Calculated properties

DFT-LDA predicts that a (010) slab of MgZnO2 (#12) (7.6 Å thick film) has a valence band maximum below the vacuum level of 5.1 eV. DFT (PBEsol) gives Ga5AlP2NAs3 (#6) an incompressibility of 82 GPa. PBE+D3(BJ) predicts that CdI2-type hafnium diselenide has an incompressibility of 36 GPa. PBE+D3(BJ) gives HfSTe (#156) a cell parameter a of 3.742 Å, a c-axis lattice parameter of 18.69 Å, a density of 7.436 g/cm3, a mean nearest-neighbor separation of 2.650 Å and an average interlayer distance d of 6.229 Å.